Simulation summary

compound & space group & functional & remark & mixing energy relative to Cu and Al in the Fm-3m structure [meV per atom] \\
\hline
AlCu & P4/mmm & GGA-PBEsol & doubtful: the cell and its end members may not have kept one structure & -162.3 \\
Al3Cu & Pm-3m & PET-OMat-S (machine-learned potential) & - & -26.99 \\